First-principles data

Crystal  Case  Theory  Remark  Result
substitutional Rh atom in the topmost atomic layer of the stepped Ru(10-15) surface  -  rev-vdW-DF2  -  Rh height above the topmost atoms of the clean surface 0.06 Å; Rh displacement from the ideal lattice site 0.06 Å; nearest Rh–Ru separation 2.56 Å; AIM atomic charge q_Rh -0.23 e; maximum atomic displacement d<sub>max</sub> in the host 0.03 Å
Al<sub>0.25</sub>Ga<sub>0.75</sub>N/Si<sub>3</sub>N<sub>4</sub> heterostructure formed on the polar surfaces of Al<sub>0.25</sub>Ga<sub>0.75</sub>N  Si atom (bonded to 2 N at 1.79 to 1.82 Å, 1 Si at 2.33 Å and 1 Ga at 2.40 Å; 1.1 Å from the defect's centre; 1.6 Å into the amorphous Si3N4 from the interface at the metal face (0001) of Al0.25Ga0.75N) at an N vacancy (charge -1; 1.2 Å into the amorphous Si3N4 from the interface at the metal face (0001) of Al0.25Ga0.75N) in a stack  PBEsol ΔSCF on HSE06 geometries  atoms' shifts narrowly missed their lab check; one small model of the interface; the frozen core made Si's shifts 12% too large in test molecules  ΔE<sub>B</sub>(Si 2p) relative to the same atom in the defect-free system -1.44 eV; initial-state part of the defect-induced Si 2p BE shift (same atom, with vs. without the defect) -0.78 eV; final-state contribution to the Si 2p core-level shift relative to the same atom without the defect -0.66 eV